DFT results

r2SCAN gives Na2AlNiO4 (P2/m) (at 4 GPa) (remark: not the ground state) a largest local spin magnetic moment μ_spin of 0.892 Bohr magnetons.
r2SCAN predicts that Lu5CSe4 (I4/m) has a volume of 20.8 Å3/atom.
r2SCAN gives C6H6AlIO2 (P-1) an ε∞ (isotropic average) of 3.058 and a zero-frequency electronic refractive index (directional average) of 1.749.
When unstrained Ga2Sr3As4 (C2/c) is measured, the density is 4.847 g/cm³ (single crystal, 200 K, calculated from X-ray cell). HSE06 gives Ga2Sr3As4 (C2/c) (-0.8% (100) biaxial strain) a length of lattice vector a of 13.64 Å, a length of lattice vector b of 10.44 Å, a unit cell dimension c of 6.773 Å, a D_calc of 4.835 g/cc, an average nearest-neighbour interatomic distance of 2.676 Å and a minimum first-shell distance around Ga of 2.465 Å.
PBEsol+DMFT gives ordered Zr0.5Ti0.5PtSi (P-4m2) a calculated E_gap of 1.00 eV.
HSE06+D3 gives LaBr3 (R-3) (using the YBr3 cell parameters) (remark: doubtful) an electron band mass of 1.27 m_0.
rVV10 predicts that C3H5NS2 (P-1) has a heat of formation of -0.13 eV per atom.
HSE06 gives In3N2P (Cmc21) a calculated E_gap of 0.98 eV.